{"compound": "MoCl4(ads) on O-precovered Mo(110) with an O areal density of 10.7 × 10^14 cm⁻²", "system": "lateral cell area: 1.12 nm²", "method": "rev-vdW-DF2", "remark": "this method missed its lab check on clean surfaces; it may split as it lands; a ligand has nearly left the adsorbed molecule; an adsorbed state may be short-lived; the layer has a lower arrangement that the search missed", "ΔΔE_ads vs. clean surface (positive = weaker binding) [eV]": 2.83}